{"compound": "Ga5AlSe6", "system": "ultrathin sheet, under an in-plane biaxial strain of +0.75%", "method": "DFT-r2SCAN", "remark": "doubtful", "electron affinity (EA) [eV]": 3.8}
{"compound": "NbSiC2", "space_group": "P3m1", "system": "+0.75% uniaxial strain along [1-100]", "method": "DFT-PBEsol", "electronic density of states near the Fermi level (within about 0.4 eV) [states/eV per atom]": 0.409, "strain-induced change in total energy [meV atom⁻¹]": 0.555, "axial stress under uniaxial loading (tensile positive) [GPa]": 2.183}
{"compound": "SnGeSi2O8", "space_group": "Pm", "method": "GW (G₀W₀@PBE)", "theoretical minimum direct band gap [eV]": 4.041}
{"compound": "hexagonal Sn2CGe", "space_group": "P-6m2, #187", "method": "r2SCAN+rVV10", "E_form [eV per atom]": 1.2}